Calculated properties

Cs2H4TeO6 (space group C2/c, monoclinic) was studied in r2SCAN+rVV10, where its in-plane me* equals 0.61 mₑ, its DOS effective mass md* of the conduction band equals 0.54 mₑ, its conduction band effective density of states Nc at room temperature equals 1e+19 cm⁻³, its energy separation to the next conduction band equals 1.37 eV, its hole effective mass mp* equals 45 mₑ and its mh* (∥ layers) equals 42 mₑ.

SiTe2 (space group P21/c) was studied in r2SCAN+rVV10, where its in-plane me* equals 1.7 mₑ, its DOS effective mass md* of the conduction band equals 3.1 mₑ, its conduction band effective density of states Nc at room temperature equals 1.4e+20 cm⁻³, its energy separation to the next conduction band equals 0.00 eV, its hole effective mass mp* equals 0.52 mₑ and its mh* (∥ layers) equals 0.53 mₑ.

Within r2SCAN+rVV10, LaSbS3 (space group P2_1/c, monoclinic) is found to have an in-plane me* of 1.2 mₑ, a DOS effective mass md* of the conduction band of 3.8 mₑ, a conduction band effective density of states Nc at room temperature of 1.8e+20 cm⁻³, an energy separation to the next conduction band of 0.00 eV, a hole effective mass mp* of 0.72 mₑ and a mh* (∥ layers) of 0.77 mₑ.

In4Te3Se (space group Pmn21) was studied in r2SCAN+rVV10, where its in-plane me* equals 0.38 mₑ, its DOS effective mass md* of the conduction band equals 0.56 mₑ, its conduction band effective density of states Nc at room temperature equals 1e+19 cm⁻³, its energy separation to the next conduction band equals 0.49 eV, its hole effective mass mp* equals 0.39 mₑ and its mh* (∥ layers) equals 0.44 mₑ.

Within r2SCAN+rVV10, CaBi2O(BO3)2 (space group Pnma, orthorhombic) is found to have an in-plane me* of 0.43 mₑ, a DOS effective mass md* of the conduction band of 0.72 mₑ, a conduction band effective density of states Nc at room temperature of 1.5e+19 cm⁻³, an energy separation to the next conduction band of 0.15 eV, a hole effective mass mp* of 0.89 mₑ and a mh* (∥ layers) of 0.81 mₑ.

Within r2SCAN+rVV10, zinc molybdenum oxide (ZnMoO4) (space group C2/c, monoclinic) is found to have an in-plane me* of 3.4 mₑ, a DOS effective mass md* of the conduction band of 4.2 mₑ, a conduction band effective density of states Nc at room temperature of 2.1e+20 cm⁻³, an energy separation to the next conduction band of 0.37 eV, a hole effective mass mp* of 1.7 mₑ and a mh* (∥ layers) of 1.3 mₑ.

Within r2SCAN+rVV10, thallium monobromide (TlBr) (space group Cmcm, orthorhombic) is found to have an in-plane me* of 0.29 mₑ, a DOS effective mass md* of the conduction band of 0.61 mₑ, a conduction band effective density of states Nc at room temperature of 1.2e+19 cm⁻³, an energy separation to the next conduction band of 0.46 eV, a hole effective mass mp* of 0.50 mₑ and a mh* (∥ layers) of 0.42 mₑ. As measured, TlBr (cubic, Pm-3m) has a hole mass of 0.7 m_e (polaron).

NaScAt4 (space group P2/m, monoclinic) was studied in r2SCAN+rVV10, where its in-plane me* equals 0.77 mₑ, its DOS effective mass md* of the conduction band equals 5.1 mₑ, its conduction band effective density of states Nc at room temperature equals 2.9e+20 cm⁻³, its energy separation to the next conduction band equals 0.60 eV, its hole effective mass mp* equals 0.78 mₑ and its mh* (∥ layers) equals 0.59 mₑ.

CrICl2 (space group C2/m, monoclinic) was studied in r2SCAN+U+rVV10, where its in-plane me* equals 6.5 mₑ, its DOS effective mass md* of the conduction band equals 10 mₑ, its conduction band effective density of states Nc at room temperature equals 8.2e+20 cm⁻³, its gap to the next-higher conduction band in the same spin channel equals 0.00 eV, its hole effective mass mp* equals 7.3 mₑ and its mh* (∥ layers) equals 7.3 mₑ.

Within r2SCAN+U+rVV10, Ca5MnBr12 (space group C2/m, monoclinic) is found to have an in-plane me* of 1.8 mₑ, a DOS effective mass md* of the conduction band of 4.2 mₑ, a conduction band effective density of states Nc at room temperature of 2.2e+20 cm⁻³, a gap to the next-higher conduction band in the same spin channel of 0.00 eV, an energy separation to the opposite-spin conduction band minimum of 0.20 eV and a hole effective mass mp* of 32 mₑ.

UO2Cl (space group Cmcm, orthorhombic) was studied in r2SCAN+rVV10, where its in-plane me* equals 12 mₑ, its DOS effective mass md* of the conduction band equals 15 mₑ, its conduction band effective density of states Nc at room temperature equals 1.4e+21 cm⁻³, its gap to the next-higher conduction band in the same spin channel equals 0.17 eV, its valence band DOS mass equals 27 mₑ and its NV (300 K) equals 3.6e+21 cm⁻³.

BaGa2ZrCl8 (space group P2/m) was studied in r2SCAN+rVV10, where its in-plane me* equals 3.4 mₑ, its DOS effective mass md* of the conduction band equals 4.0 mₑ, its conduction band effective density of states Nc at room temperature equals 2e+20 cm⁻³, its energy separation to the next conduction band equals 0.08 eV, its hole effective mass mp* equals 1.2 mₑ and its mh* (∥ layers) equals 0.94 mₑ.

Within r2SCAN+rVV10, C6H4AgN3O3 (space group P2_1/c, monoclinic) is found to have an in-plane me* of 11 mₑ, a DOS effective mass md* of the conduction band of 15 mₑ, a conduction band effective density of states Nc at room temperature of 1.5e+21 cm⁻³, an energy separation to the next conduction band of 0.00 eV, a hole effective mass mp* of 13 mₑ and a mh* (∥ layers) of 8.8 mₑ.

C14H11KO4 (space group C2/c, monoclinic) was studied in r2SCAN+rVV10, where its in-plane me* equals 3.6 mₑ, its DOS effective mass md* of the conduction band equals 4.5 mₑ, its conduction band effective density of states Nc at room temperature equals 2.4e+20 cm⁻³, its energy separation to the next conduction band equals 0.00 eV, its hole effective mass mp* equals 2.6 mₑ and its mh* (∥ layers) equals 1.8 mₑ.

Tl2ReBr6 (space group P-1, triclinic) was studied in r2SCAN+rVV10, where its in-plane me* equals 1.4 mₑ, its DOS effective mass md* of the conduction band equals 3.7 mₑ, its conduction band effective density of states Nc at room temperature equals 1.8e+20 cm⁻³, its gap to the next-higher conduction band in the same spin channel equals 0.03 eV, its hole effective mass mp* equals 3.2 mₑ and its mh* (∥ layers) equals 2.3 mₑ.

Within r2SCAN+rVV10, C3H6Br2Cu2N6 (space group P2_1/m, monoclinic) is found to have an in-plane me* of 0.62 mₑ, a DOS effective mass md* of the conduction band of 0.60 mₑ, a conduction band effective density of states Nc at room temperature of 1.2e+19 cm⁻³, an energy separation to the next conduction band of 0.19 eV, a hole effective mass mp* of 11 mₑ and a mh* (∥ layers) of 7.6 mₑ.

Within r2SCAN+rVV10, Cd2TcBr8 (space group C2/m) is found to have an in-plane me* of 24 mₑ, a DOS effective mass md* of the conduction band of 11 mₑ, a conduction band effective density of states Nc at room temperature of 8.9e+20 cm⁻³, a gap to the next-higher conduction band in the same spin channel of 0.00 eV, a hole effective mass mp* of 3.0 mₑ and a mh* (∥ layers) of 8.6 mₑ.

Within r2SCAN+rVV10, C6H8KNO4 (space group C2/c) is found to have an in-plane me* of 9.2 mₑ, a DOS effective mass md* of the conduction band of 14 mₑ, a conduction band effective density of states Nc at room temperature of 1.3e+21 cm⁻³, an energy separation to the next conduction band of 0.00 eV, a hole effective mass mp* of 41 mₑ and a mh* (∥ layers) of 36 mₑ.

Cu2GeF8 (space group C2/m, monoclinic) was studied in r2SCAN+rVV10, where its in-plane me* equals 30 mₑ, its DOS effective mass md* of the conduction band equals 15 mₑ, its conduction band effective density of states Nc at room temperature equals 1.4e+21 cm⁻³, its gap to the next-higher conduction band in the same spin channel equals 0.13 eV, its valence band DOS mass equals 43 mₑ and its NV (300 K) equals 7e+21 cm⁻³.

(NH4)2ZnF4 (space group P2_1/c, monoclinic) was studied in r2SCAN+rVV10, where its in-plane me* equals 0.51 mₑ, its DOS effective mass md* of the conduction band equals 0.50 mₑ, its conduction band effective density of states Nc at room temperature equals 9e+18 cm⁻³, its energy separation to the next conduction band equals 2.87 eV, its hole effective mass mp* equals 1.3 mₑ and its mh* (∥ layers) equals 0.88 mₑ.

C10H8Cl2N2OPb (space group C2) was studied in r2SCAN+rVV10, where its in-plane me* equals 5.6 mₑ, its DOS effective mass md* of the conduction band equals 4.8 mₑ, its conduction band effective density of states Nc at room temperature equals 2.6e+20 cm⁻³, its energy separation to the next conduction band equals 0.03 eV, its hole effective mass mp* equals 13 mₑ and its mh* (∥ layers) equals 8.5 mₑ.

SrSe2F10 (space group C2/c, monoclinic) was studied in r2SCAN+rVV10, where its in-plane me* equals 3.4 mₑ, its DOS effective mass md* of the conduction band equals 3.9 mₑ, its conduction band effective density of states Nc at room temperature equals 1.9e+20 cm⁻³, its energy separation to the next conduction band equals 0.08 eV, its hole effective mass mp* equals 3.1 mₑ and its mh* (∥ layers) equals 3.9 mₑ.

Within r2SCAN+U+rVV10, CdMnBr4 (space group P2/m) is found to have an in-plane me* of 0.33 mₑ, a DOS effective mass md* of the conduction band of 0.37 mₑ, a conduction band effective density of states Nc at room temperature of 5.7e+18 cm⁻³, a gap to the next-higher conduction band in the same spin channel of 0.53 eV, a hole effective mass mp* of 1.7 mₑ and a mh* (∥ layers) of 1.2 mₑ.

ThS2Cl2 (space group C2/m) was studied in r2SCAN+rVV10, where its in-plane me* equals 1.3 mₑ, its DOS effective mass md* of the conduction band equals 2.2 mₑ, its conduction band effective density of states Nc at room temperature equals 8.3e+19 cm⁻³, its energy separation to the next conduction band equals 0.05 eV, its hole effective mass mp* equals 2.4 mₑ and its mh* (∥ layers) equals 4.5 mₑ.